DFT results

According to r2SCAN+rVV10, Na14AuCd (P4/mmm) has an incompressibility of 11 GPa.
At the r2SCAN+U level, La4MgMo2O12 (C2/m) shows an incompressibility of 121 GPa.
According to r2SCAN, La2Rh4P3 (I-4m2) has an incompressibility of 156 GPa.
At the r2SCAN level, Gd4Ni3C5 (C2/m) shows an incompressibility of 113 GPa.
Measurements on TiN (Fm-3m) find a bulk modulus of 325 GPa (cubic). According to r2SCAN+rVV10, rock salt titanium nitride (Fm-3m) has an incompressibility of 303 GPa.
According to r2SCAN, MgPd14Sn (P4/mmm) has an incompressibility of 171 GPa.
According to r2SCAN, La3ScAl8 (R3m) has an incompressibility of 74 GPa.
At the r2SCAN+rVV10 level, ZnIn2TeS3 (P2/m) shows an incompressibility of 37 GPa.
According to r2SCAN, ZrTa3C4 (R-3m) has an incompressibility of 311 GPa.
At the r2SCAN level, SrNi4P3 (P4/mmm) shows an incompressibility of 111 GPa.
At the r2SCAN level, pseudocubic Si3P4 (P-43m) shows an incompressibility of 78 GPa.
At the r2SCAN level, Rb2Mo3O10 (C2/c) shows an incompressibility of 23 GPa.
According to r2SCAN, Co7Si16Sb (Fm-3m) has an incompressibility of 168 GPa.
At the r2SCAN+rVV10 level, RaAu2Bi4 (P42/mnm) shows an incompressibility of 58 GPa.
At the r2SCAN level, half-Heusler CuCdSb shows an incompressibility of 78 GPa.
According to r2SCAN, Ba2Pd3 (Cmcm) has an incompressibility of 45 GPa.
At the r2SCAN+rVV10 level, Th5PSe4 (I4/mmm) shows an incompressibility of 111 GPa.
At the r2SCAN level, Fe5Co2 (R-3m) shows an incompressibility of 196 GPa.
At the r2SCAN level, Ca4PtO6 (R-3c) shows an incompressibility of 120 GPa.
At the r2SCAN level, ScMgIn (P-62m) shows an incompressibility of 62 GPa.
According to r2SCAN, MgPt5Ge (P4/mmm) has an incompressibility of 201 GPa.
At the r2SCAN level, La3MgN (Pm-3m) shows an incompressibility of 58 GPa.
According to r2SCAN, KTiTaO5 (Pnma) has an incompressibility of 72 GPa.
According to r2SCAN+rVV10, BaPt2O6 (P-31m) has an incompressibility of 100 GPa.
At the r2SCAN level, HfTi3N4 (Pm-3m) shows an incompressibility of 288 GPa.
In the lab, ZrMo2O8 (α, P-31c) shows a bulk modulus of 17 GPa. According to r2SCAN+rVV10, monoclinic zirconium molybdate (C2/c) has an incompressibility of 106 GPa.
According to r2SCAN, NaCa3RuO6 (R-3c) has an incompressibility of 113 GPa.
At the r2SCAN level, Cu8In4Al4PTe15 (P1) shows an incompressibility of 53 GPa.
At the r2SCAN level, Ti5WRe6 (Immm) shows an incompressibility of 261 GPa.
At the r2SCAN+rVV10 level, Na3GdI6 (C2) shows an incompressibility of 13 GPa.
According to r2SCAN+rVV10, Na2CdGe2Se6 (Cc) has an incompressibility of 26 GPa.
According to r2SCAN+rVV10, NbNi (R-3m) has an incompressibility of 215 GPa.